ordered HgSe0.5S0.5 in P-4m2, no. 115 by r2SCAN (remark: doubtful: it includes the strain energy of another functional's geometry) => mixing energy relative to HgS and HgSe in the F-43m structure 4.914 meV per atom